DFT results

| Compound | Symmetry | Method | Remark | Mixing energy relative to Mn and Fe in the Pm-3n structure [meV atom⁻¹] |
|---|---|---|---|---|
| Mn₅Fe₃ | R32 | SevenNet-l3i5 (machine-learned potential) | doubtful: the cell and its end members may not have kept one structure | 61.17 |